With SevenNet-l3i5 (machine-learned potential), we obtain for the (001) TaV5W6 surface (space group Immm) (13.0 Å thin film) a surface energy per unit area of 3.3 J m⁻².
With r²SCAN+rVV10, we obtain for the (110) Y3Co2Ni surface (space group P4/mmm) (9.4 Å thin film) a surface energy per unit area of 1.6 J m⁻².
Calculations on the (110) NbCo4Al5 surface (space group P4/mmm) (4.0 Å thin film) with DFT-PBEsol yield a surface energy per unit area of 2.4 J m⁻².
Calculations on the (11-20) surface of BaCuBi (space group P-6m2) (11.6 Å film) with DFT (LDA) (remark: doubtful: it includes the strain energy of another functional's geometry) yield a surface energy per unit area of 0.7 J m⁻².
With BEEF-vdW, we obtain for the (110) SrMg2Au surface (space group Cmcm) (8.2 Å thin film) (remark: doubtful: it includes the strain energy of another functional's geometry) a surface energy per unit area of 0.8 J m⁻².
With DFT-r2SCAN, we obtain for the (10-10) UHg2 surface (space group P6/mmm) (13.2 Å thin film) a surface energy per unit area of 1.0 J m⁻².
Calculations on the (10-10) Y3NiSn5 surface (space group P-62m) (19.9 Å thin film) with DFT-PBEsol yield a surface energy per unit area of 0.6 J m⁻².
Calculations on the (001) Sr2IrN2 surface (space group I4/mmm) (6.2 Å thin film) with HSEsol (remark: doubtful: it includes the strain energy of another functional's geometry) yield a surface energy per unit area of 0.8 J m⁻².
Calculations on the (110) PtNi4Cu4 surface (space group I4/mmm) (10.7 Å thin film) with HSE03 (remark: doubtful: it includes the strain energy of another functional's geometry) yield a surface energy per unit area of 1.8 J m⁻².
With PET-OMat-S (machine-learned potential), we obtain for the (001) surface of V11Co (space group Immm) (6.1 Å film) a surface energy per unit area of 2.7 J m⁻².
With HSE12, we obtain for the (11-20) La2RhAs2 surface (space group P63/mmc) (8.5 Å thin film) (remark: doubtful: it includes the strain energy of another functional's geometry) a surface energy per unit area of 1.2 J m⁻².
Calculations on the (10-10) Mg3Ir2CuIn3 surface (space group P-62m) (19.8 Å thin film) with r²SCAN+D3(BJ)-ATM yield a surface energy per unit area of 1.5 J m⁻².
With DFT-PBEsol, we obtain for the (010) RbCO2 surface (space group Pbam) (5.6 Å thin film) a surface energy per unit area of 1.4 J m⁻².
With DFT-HSE06, we obtain for the (10-10) HfTaN2 surface (space group P-3m1) (10.3 Å thin film) (remark: doubtful: it includes the strain energy of another functional's geometry) a surface energy per unit area of -0.1 J m⁻².
Calculations on the (010) SnGeBi2Se5 surface (space group Cm) (8.7 Å thin film) with optB86b-vdW (remark: doubtful: it includes the strain energy of another functional's geometry) yield a surface energy per unit area of 0.4 J m⁻².
Calculations on the (010) surface of Ba3IrO6 (space group C2/m) (12.0 Å film) with HISS (remark: not the ground state; doubtful: it includes the strain energy of another functional's geometry) yield a surface energy per unit area of 0.8 J m⁻².
With r²SCAN+rVV10, we obtain for the (001) rock-salt tantalum carbide surface (4.4 Å thin film) (remark: doubtful: it includes the strain energy of another functional's geometry) a surface energy per unit area of 2.1 J m⁻². In the lab, TaC (phase not stated) shows a mean surface energy of 1.29 J/m² (1373 K).
Calculations on the (100) surface of W2Al5 (space group P4/mbm) (18.2 Å film) with vdW-DF-cx (remark: doubtful: it includes the strain energy of another functional's geometry) yield a surface energy per unit area of 2.5 J m⁻².
With DFT-PBEsol, we obtain for the (110) zircon-type ytterbium orthovanadate surface (7.4 Å thin film) a surface energy per unit area of 0.8 J m⁻².
With DFT-PBEsol, we obtain for the (100) K2NaNbSe4 surface (space group I-42m) (15.9 Å thin film) (remark: doubtful: the cells may differ in a second way, such as a distortion that only some of them made, so their differences needn't come from the stated change) a surface energy per unit area of 0.2 J m⁻².
Calculations on the (110) Zr2ZnIn surface (space group P4/mmm) (8.6 Å thin film) with MS-PBEl (remark: doubtful: it includes the strain energy of another functional's geometry) yield a surface energy per unit area of 1.4 J m⁻².
With DFT-HSE06, we obtain for a (11-20) slab of potassium hexafluoroiridate(V) (space group R-3m) (15.2 Å thin film) a surface energy per unit area of 0.1 J m⁻².
Calculations on the (11-20) surface of Sr2LaRh (space group R3m) (10.4 Å film) with DFT-PBEsol yield a surface energy per unit area of 0.6 J m⁻².
With DFT-HSE06, we obtain for the (110) Ti3NbFe2 surface (space group P4/mmm) (10.4 Å thin film) (remark: doubtful: it includes the strain energy of another functional's geometry) a surface energy per unit area of 2.7 J m⁻².
Calculations on the (001) palladium phosphide sulfide surface (space group P213) (5.8 Å thin film) with DFT (LDA) (remark: doubtful: it includes the strain energy of another functional's geometry) yield a surface energy per unit area of 0.7 J m⁻².
With DFT-PBEsol, we obtain for the (101) surface of La4YAu5 (space group P4/mmm) (14.4 Å film) a surface energy per unit area of 1.1 J m⁻².
With DFT-HSE06, we obtain for the (10-10) BaPd2Au surface (space group R-3m) (4.0 Å thin film) (remark: doubtful: it includes the strain energy of another functional's geometry) a surface energy per unit area of 0.9 J m⁻².
Calculations on the (11-20) surface of Ta2N (space group P-31m) (5.3 Å film) with PET-OMAD-S (machine-learned potential) yield a surface energy per unit area of 3.1 J m⁻².
With DFT-PBEsol, we obtain for the (010) gadolinium monosilicide surface (space group Pnma) (7.7 Å thin film) a surface energy per unit area of 1.3 J m⁻².
Calculations on the (100) YSc4N5 surface (space group I4/m) (14.4 Å thin film) with DFT-r2SCAN yield a surface energy per unit area of 1.7 J m⁻².
Calculations on the (110) Ru2AgCu3 surface (space group Amm2) (4.4 Å thin film) with DFT-PBEsol yield a surface energy per unit area of 1.5 J m⁻².
With DFT-PBEsol, we obtain for the (100) YTi2Rh2 surface (space group I4/mmm) (6.3 Å thin film) a surface energy per unit area of 1.9 J m⁻².